DFT results

crystal & symmetry & method & result \\
\hline
BaNa$_{2}$O$_{4}$Si & I$\bar{4}$2m & r2SCAN meta-GGA & E above hull 32 meV atom⁻¹; E$_{coh}$ 5.20 eV per atom; theoretical density 4.07 g/cm3 \\
Ga$_{2}$IrSr & Pmmn & r2SCAN meta-GGA & plasma energy ħω_p 3.33 eV; RMS Fermi velocity 4.32 ×10⁵ m/s; resistivity–mean free path product (ρλ) 20.9 ×10⁻¹⁶ Ω m²; minimum plasma frequency 1.66 eV; maximum plasma energy ħω_p 4.30 eV; resistivity scaling figure of merit ρλ for the best axis 13.1 ×10⁻¹⁶ Ω m² \\
AlCrF$_{6}$ & R$\bar{3}$ & r2SCAN+U & elastic modulus c$_{11}$ 102 GPa; elastic modulus c$_{12}$ -28.7 GPa; elastic modulus c$_{13}$ 37.8 GPa; elastic modulus c$_{33}$ 154 GPa; elastic modulus c$_{44}$ 82.3 GPa; elastic modulus c$_{14}$ -36.2 GPa \\
Cu$_{2}$Ga$_{3}$Y & C2/m & r2SCAN meta-GGA & mean atomic volume 17 Å³ per atom \\
C$_{3}$CrLa$_{2}$Mo & Cm & r2SCAN meta-GGA & formation enthalpy -0.2 eV per atom \\
ScZn$_{6}$Zr & P$\bar{6}$m2 & r2SCAN meta-GGA & compression modulus 100 GPa \\
Mg2Ag5Au5 & C2/m & r2SCAN meta-GGA & small-sphere absorption in water over the 400–700 nm range 33 μm²/μm³; small-sphere absorption in water over the 700–1350 nm range 1.4 μm²/μm³ \\
AsCaFMgO$_{4}$ & C2/c & GW (G0W0@r2SCAN) & theoretical E$_{g}$^dir 7.78 eV; quasiparticle residue at the top of the valence band 0.80; renormalisation factor Z at the conduction-band minimum 0.85; theoretical electronic band gap E$_{g}$ with SOC included 7.79 eV; theoretical direct band gap with SOC 7.79 eV \\